{"formula": "Fe7Co5Ni2", "sg": "P2/m", "case": "under uniaxial strain of +2% in the [001] direction", "xc": "DFT-PBEsol", "volume [Å³ per atom]": 11.0}
{"formula": "HfNbC2", "sg": "P4/mmm", "case": "(100)-plane biaxial strain: +1.6%", "xc": "DFT-PBE", "theoretical band gap [eV]": 0.00}
{"formula": "BST50 (BaSrTi2O6)", "sg": "I4mm", "case": "under +3% shear between [001] and [100]", "xc": "DFT-PBE", "remark": "doubtful", "hole mass (harmonic mean over directions) [m_e]": 1.285}
{"formula": "CaLiNiP2", "sg": "I-4m2", "xc": "DFT-PBEsol", "density [g/cm³]": 3.847, "mean distance to the nearest neighbour [Å]": 2.425, "lattice constant a [Å]": 3.891, "lattice constant c [Å]": 9.557, "mean distance from the Li site to its 4 nearest neighbours [Å]": 2.319}